Simulation summary

PBE0-D3(BJ)//ωB97X-D3(BJ) predicts that the pre-reactive complex of the abstraction GeH4 + O → GeH3 + OH in the gas phase (S = 1) (remark: not checked against measurements) has a H − H(separated reactants) at 298 K of -2.5 kJ mol⁻¹.

rev-vdW-DF2 predicts that AlH(CH3)2/Al3Ta(110) (Al termination, CH3O precoverage 8.6 nm⁻²) (1.4 nm² surface supercell) (remark: the layer has a lower arrangement that the search missed; a rough estimate, and no saddle; the path's top lies elsewhere) has an energy barrier for the molecule to penetrate the adlayer, relative to the gas phase of 0.82 eV.